Simulation summary

When a surface Hf atom (bonded to 6 O, and to O of the adsorbate; 1.1 Å below the adsorbate-free surface's top heavy atom) beside reacted hexafluoroacetylacetone (enol) (split into C5HF6O2 (on Hf) and H (on O)) on hydroxyl-covered monoclinic HfO2(001) with a bridging OH density of 7.6 × 10¹⁴ cm⁻² (coverage = 0.95/nm2) is calculated with r²SCAN on r²SCAN+rVV10 geometries (remark: other products may be lower), the ground-state Bader charge of Hf is 2.69 e and the final-state partial charge on Hf from Bader analysis, including the charge of the core hole is 2.84 e.